Simulation summary

CdCl2 (R-3m, No. 166) by r2SCAN+D3(BJ) (remark: doubtful: it includes the strain energy of another functional's geometry) → energy of formation -1.4 eV per atom [measured: formation enthalpy -391.5 kJ/mol (298 K)]
ordered Mg0.5Cd0.5Se (11-20) (P3m1, No. 156), 4.3 Å film by AM05 → theoretical band gap 2.8 eV
CoAg2Cu (Ama2, No. 40) by SevenNet-l3i5 (machine-learned potential) → lowest optical phonon at the zone centre (negative if imaginary) -59.95 cm⁻¹
cubic SiP2 (001), 8.5 Å film by DFT (r2SCAN) (remark: doubtful: it includes the strain energy of another functional's geometry) → surface energy 0.6 J/m²